Computed values

When S substituting for Ni at the coincidence interface of Si-terminated NiSi2(111) with N-terminated TiN(111) (one solute atom per 0.88 nm², matched at 7:12 surface cells, rotated by 10.9°, TiN strained by -2.8% and -2.8%) is calculated with DFT-r2SCAN (remark: not checked against measurements; an idealized interface, with no sites tried inside the TiN; the fracture surfaces are metastable; the conductor would break within itself first), the EFS^seg, bulk NiSi2 substitutional site to NiSi2 fracture surface (negative if bound) is -6.21 eV.